Computed values

| Compound | Space group | Method | Result |
|---|---|---|---|
| SrAlSn | P63mc | DFT (LDA) | bulk modulus 45 GPa |
| rhombohedral Bi2Mg7Sn2 | R-3m, #166 | hybrid DFT (HSE06) | calculated least direct gap 0.57 eV |